DFT results

crystal, space group, functional, remark, result
(1 1 1) cubic strontium chloride surface, -, r2SCAN, -, valence band maximum below the vacuum level 7.57 eV
(011̄2) rhombohedral H₆NaO₆Ru surface, "R3̄, no. 148", r²SCAN+rVV10, -, E_surf 0.53 J/m^2
monoclinic O₄RuZr, "P2₁/c, no. 14", r2SCAN, -, formation enthalpy -2.35 eV per atom
orthorhombic MnPdPt, "Pmm2, no. 25", r2SCAN, the magnetic order is undecided, maximum local moment m_max 4.16 Bohr magnetons; saturation magnetization 0.00 T; magnitude of the spin polarisation of the Fermi-level density of states 0.00 %; energy gain of the FM state over the most stable alternative spin configuration -137.1 meV per magnetic atom
cubic rubidium telluride, -, r²SCAN+rVV10, -, volume 50.7 Å3/atom
orthorhombic Ba₂CuTe₃, "Pnma, no. 62", r2SCAN, -, crystallographic density Dx 5.65 g/cm3; decomposition energy (negative if stable) 69 meV per atom; cohesive energy of the solid 3.84 eV per atom; electronic DOS g(EF) 0.71 per eV per atom
SrZn2MoN4, I-42d, r2SCAN, -, crystallographic density Dx 5.17 g/cm3; decomposition energy (negative if stable) 178 meV per atom; cohesive energy of the solid 4.13 eV per atom
orthorhombic Se₂Te, "Ama2, no. 40", r²SCAN+rVV10, -, formation enthalpy 0.04 eV per atom